Computed values

r²SCAN gives Be$_2$(BO$_3$)Br (space group R$\bar{3}$c) a field gradient Vzz (Br) of 28.5 ×10²¹ V/m², a field gradient's asymmetry (Br) of 0.00, a quadrupole coupling size (Br) of 213 MHz and a highest NQR line (Br) of 107 MHz. r²SCAN predicts that ordered TiRhCuIn$_{0.5}$Al$_{0.5}$ (space group P$\bar{4}$m2) has a field gradient Vzz (Rh) of -2.06 ×10²¹ V/m², a field gradient's asymmetry (Rh) of 0.23, a field gradient Vzz (Cu) of -0.52 ×10²¹ V/m², a field gradient's asymmetry (Cu) of 0.82, a quadrupole coupling size (Cu) of 2.75 MHz and a highest NQR line (Cu) of 1.52 MHz.